1. CuAu-I Ga0.5Al0.5As, point defect Er_Ga, ordered alloy: r²SCAN Bader charge of the Er atom (defect charge 0) 1.71 e